DFT results

r²SCAN run on amorphous InGaZnO4 (cooled at 3 K/ps), O atom (neighbours Ga at 1.78 Å (which has 4 O), Zn at 1.92 Å (4 O), Zn at 1.95 Å (5 O); 2.55 Å from the defect) at an O vacancy holding one H (charge -1; as H on metal; the missing O was bonded to 2 In, 1 Ga and 1 Zn; nearest metals Zn at 1.7 Å, Ga at 1.7 Å, In at 2.0 Å, In at 2.3 Å and Zn at 3.2 Å) (remark: such values missed their lab check; a learned potential made the glass; it may ionize in a larger cell; metals trap two of the electrons, and in HSE06 such forms are almost never as stable as charge +1) finished: C_Q (e²qQ/h) of ¹⁷O = -5.93 MHz, η (EFG) = 0.67
harmonic transition-state theory on rev-vdW-DF2 run on SiCl₂CH₃(ads) → SiClCH₃(ads) + Cl(ads) on CoSi(100) with mixed Co/Si termination (remark: this method missed its lab check on barriers) finished: decadic logarithm of the forward rate coefficient in s⁻¹ at 200 °C = 11.6, decadic logarithm of the forward rate coefficient in s⁻¹ at 300 °C = 11.8, decadic logarithm of the forward rate coefficient in s⁻¹ at 400 °C = 12.0, log10(k_rev/s⁻¹) at 300 °C, per site at unit coverages = 12.2